Calculated properties

gaseous ScMe3, name: trimethylscandium
functional: binary-encounter-Bethe (BEB) theory on G0W0 levels//ωB97X-D3(BJ)
remark: not checked against measurements
Maxwellian electron-impact ionization rate coefficient at Te = 2 eV: 6.1e-16 m³/s
Maxwellian electron-impact ionization rate coefficient at Te = 3 eV: 4.3e-15 m³/s
Maxwellian electron-impact ionization rate coefficient at Te = 5 eV: 2.5e-14 m³/s
Maxwellian electron-impact ionization rate coefficient at Te = 10 eV: 1.2e-13 m³/s